First-principles data

The model's only Mo atom bonded to 13 Mo in the electrode in a stack of monoclinic HfO2(010) between Mo(110) electrodes was studied in PBEsol on r²SCAN geometries (remark: atoms' shifts narrowly missed their lab check; one small model of the interface), where its initial-state Mo 3d CLS vs. the electrode-interior average equals -0.07 eV.